Simulation summary

## amorphous Ga2O3, Ga atom (bonded to 4 O; to 5 O without the defect; 2.22 Å from the defect) at an O vacancy holding one H (charge +1; as H on metal; the missing O was bonded to 3 Ga; nearest metals Ga at 1.9 Å, Ga at 2.2 Å, Ga at 2.2 Å, Ga at 3.2 Å and Ga at 3.4 Å)
DFT (r2SCAN) results
remark: such values missed their lab check; a learned potential made the glass
NQCC C_Q for Ga-71: 52.2 MHz
η_Q: 0.11

## amorphous SiO2 with 4.1 Si-CH3 groups/nm², O atom (in NO; bonded to N, and to Si of the surface) of reacted NO (turned into CH3NO (with CH3 from the slab, on Si)), areal coverage of 0.69 per square nanometer
r2SCAN on r2SCAN+rVV10 geometries results
remark: one small patch, and a learned potential made the glass; other products may be lower
atoms-in-molecules (AIM) charge on O in the ground state: -0.98 e
Bader charge on core-ionised O, counting the hole's positive charge: -0.57 e
ground-state spin moment on the oxygen atom: 0.12 Bohr magnetons
O local magnetic moment (spin part, with core hole): 0.04 Bohr magnetons
increase in the adsorbate's Bader electron population with the core hole (an overestimate of the charge transfer): 0.39

## second intermediate along the pathway by which H3PO4 breaks the Ti–O bond of Ti(OH)F2-OTi(OH)3 (a cluster representing TiO2) in water, 3 further explicit waters, etchant at 1 mol/L, a path on which the metal first binds the new group; at this point: with the bond whole and a new group other than water on the metal
B3LYP-D4/C-PCM results
Ti(central)–O(leaving) bond length: 1.807 Å

## gaseous NiCl2(PH3), name: dichloro(phosphine)nickel
G0W0@ωB97X-D3(BJ)//ωB97X-D3(BJ) results
remark: not checked against measurements
binding energy of the occupied level numbered 13 from the HOMO, degenerate sets counted once: 12.8 eV
binding energy of the occupied level numbered 14 from the HOMO, degenerate sets counted once: 12.9 eV
binding energy of the occupied level numbered 15 from the HOMO, degenerate sets counted once: 13.1 eV
binding energy of the occupied level numbered 16 from the HOMO, degenerate sets counted once: 13.8 eV
binding energy of the occupied level numbered 17 from the HOMO, degenerate sets counted once: 13.9 eV
binding energy of the occupied level numbered 18 from the HOMO, degenerate sets counted once: 14.3 eV

## gas-phase dissociative ionization e⁻ + Nb(NtBu)F → NbF⁺ + NtBu + 2 e⁻
CCSD(T)//ωB97X-D3(BJ) results
remark: not checked against measurements; a large triples correction
minimum energy thermochemically required for the reaction at 0 K: 13.04 eV

## Ir(hfac)(CO)2 adsorbed on Ir(111) precovered with 11.2 Al per nm², 1.61 nm² cell, hfac: hexafluoroacetylacetonate
rev-vdW-DF2 results
remark: the surface itself rearranges; it may split as it lands; the search may have missed a lower arrangement of the layer
net QTAIM charge on the adsorbate: -4.07 e
work function shift upon adsorption: 0.29 eV
ω_max of the adsorbate (harmonic): 3103 cm^-1

## gas-phase ligand-exchange reaction TaI5 + SiH(CH3)3 → TaHI4 + SiI(CH3)3
ωB97X-D3(BJ) results
298 K reaction entropy at 1 bar: 13.9 J/(mol K)
zero-point energy correction to the reaction enthalpy: 0.6 kJ mol⁻¹

## CF precursor or reactant on an unpassivated cubic TaN (100) surface, distorted, coverage 0.65 per nm², reacted: split into C (on N and Ta) and F (on Ta), 1 C-F bond opened
vdW-DF2 results
remark: the same calculation in r2SCAN+rVV10 missed its lab check; the clean slab has a lower form in this method; the thin slab distorts; the surface is metastable, as it has a lower form; other products may be lower
adsorption energy with surface reaction, referenced to the gas-phase molecule (exothermic negative): -6.78 eV